InCa3N3(0001) slab (space group P6_3/m), 10.0 Å film by r2SCAN+SOC => EA 2.94 eV
Al2Se5 (space group C2/m), isolated sheet, 4 layers by TASK => EA 3.46 eV